Within PET-OMAD-S (machine-learned potential), GaSrN (P4/nmm) is found to have a lowest ω<sub>opt</sub>(Γ) (< 0 if imaginary) of 72.00 cm-1.

Within r²SCAN, CuLiNaAs (Ama2) is found to have a Θ<sub>D</sub> (elastic) of 274.5 K.

Within SevenNet-0 (machine-learned potential), a (110)-oriented surface of Al<sub>4</sub>RuSc<sub>5</sub> (P4/mmm) (4.7 Å film) is found to have an E<sub>surf</sub> of 1.28 J/m2.

Within HSE, a (110)-oriented surface of RhMnZr<sub>2</sub> (P4/mmm) (4.5 Å film) (remark: doubtful: a missing or small moment may come from starting with too little spin, or none) is found to have a DOS within ~0.2 eV of E<sub>F</sub> of 0.594 states/eV per atom.

Within r²SCAN+SOC, Mg4Rh2PtAu (R-3m) (remark: doubtful: it includes the strain energy of another functional's geometry) is found to have a formation enthalpy of -0.66 eV/atom.

Ga<sub>2</sub>AuRh<sub>2</sub>MnTi<sub>2</sub> (P-4m2) was studied in GGA-PBEsol, where its mean atomic volume equals 14.0 Å³ per atom.

Within GGA-PBEsol, a neutral vacancy on the O sublattice (V<sub>O</sub>) (next to 1 Bi, 1 In and 1 Ru) in BiIn<sub>2</sub>RuO<sub>8</sub> (Cmmm) (24-atom cell) is found to have a DOS within ~0.4 eV of E<sub>F</sub> of 0.358 states/eV per atom, a spin polarization near E<sub>F</sub> of 24.43 %, a net spin magnetization integrated over the cell of 2.629 μ_B and a highest spin magnetic moment among all atomic sites of 0.868 μ_B.

Within r²SCAN, a (10-11)-oriented surface of Zr<sub>3</sub>Hf<sub>2</sub>N<sub>4</sub> (P-3m1) (8.2 Å film) is found to have a workfunction of 3.37 eV.

CoNiAgAl3 (I4/mmm) was studied in GGA-PBEsol, where its v<sub>L</sub> (polycrystal) equals 5.873 km s⁻¹, its transverse acoustic velocity v<sub>T</sub> in polycrystalline form equals 2.994 km s⁻¹ and its Θ<sub>D</sub> (elastic) equals 425.2 K.

Within rev-vdW-DF2, Hf4Te3SH4Br4 (R3m) is found to have a formation enthalpy of -1.10 eV/atom.

RuNb<sub>3</sub> (Pm-3n) was studied in r²SCAN, where its cell length a equals 5.141 Å.

Within r²SCAN, a (0001)-oriented surface of Ni<sub>3</sub>Pt<sub>3</sub>Ir (R-3) (8.6 Å film) is found to have a workfunction of 5.27 eV.

In<sub>3</sub>Pt<sub>12</sub>Zr (P4/mmm) was studied in r²SCAN, where its DOS within ~0.4 eV of E<sub>F</sub> equals 0.562 states/eV per atom.

Within r²SCAN, a (100)-oriented surface of Ni<sub>8</sub>Co<sub>3</sub> (C2/m) (7.5 Å film) is found to have an E<sub>surf</sub> of 2.72 J/m2.

The (010) surface of LaCuO3 (Ama2) (19.0 Å film) was studied in HSE, where its computed minimum vertical band gap equals 2.312 eV.

Within r²SCAN, the (100) surface of TaMo (P4/nmm) (9.6 Å film) is found to have a computed energy gap of 0.00 eV.

A neutral As interstitial in AgAsO3 (R-3) (30-atom cell, from the pure elements) was studied in r²SCAN+D3(BJ)-ATM (remark: doubtful: it includes the strain energy of another functional's geometry), where its energy of formation equals 3.04 eV.

A neutral Bi vacancy in AuNiBi2 (P-3m1) (36-atom cell, from the pure elements) was studied in mBEEF (remark: doubtful: it includes the strain energy of another functional's geometry), where its energy of formation equals 1.57 eV.

A (10-11)-oriented surface of Ni<sub>7</sub>Mo<sub>6</sub> (R-3m) (12.1 Å film) was studied in HSEsol (remark: doubtful: it includes the strain energy of another functional's geometry), where its E<sub>surf</sub> equals 3.13 J/m2.

Within r²SCAN+D3(BJ)-ATM, a neutral vacancy on the As sublattice (V<sub>As</sub>) (next to 3 Pd and 6 Y) in PdYAs (P31m) (27-atom cell) (remark: doubtful: the moment doesn't fit the electron count, so bands are partly filled on this k-mesh) is found to have a net spin magnetization integrated over the cell of 0.555 μ_B and a highest spin magnetic moment among all atomic sites of 0.034 μ_B.

A (110)-oriented surface of copper cadmium germanium selenide (Pmn2<sub>1</sub>) (10.4 Å film) was studied in PBEsol+D3(BJ), where its valence band maximum below the vacuum level equals 4.84 eV.

A (001) film of WNiSi (about 10 Å thick (on the ordered crystal's own axes), with Co for the outermost W) was studied in GGA-PBEsol, where its magnetic moment equals 0.13 μ_B/atom.

A (010)-oriented surface of Ir<sub>2</sub>CaB<sub>2</sub> (Fddd) (9.2 Å film) was studied in LDA, where its computed energy gap equals 0.00 eV.

Within AM05, a (11-20)-oriented surface of NiLaSi<sub>2</sub> (R-3m) (3.9 Å film) is found to have a workfunction of 3.45 eV.